clean Ru(0001) surface, surface Ru atom (bonded to H and 9 Ru, and to C of the adsorbate; level with the adsorbate-free surface's top heavy atom) beside intact adsorbed Mo(NtBu)2(NMe2)2, 0.63 nm⁻² coverage / r2SCAN+rVV10 (remark: partly dissociated, with a bond stretched by over 18%) / d_Ru-H: 1.93 angstrom / shortest Ru–Ru bond length: 2.57 angstrom / maximum Ru–Ru bond length: 2.75 angstrom / length of the Ru-C bond to the adsorbed species: 2.59 angstrom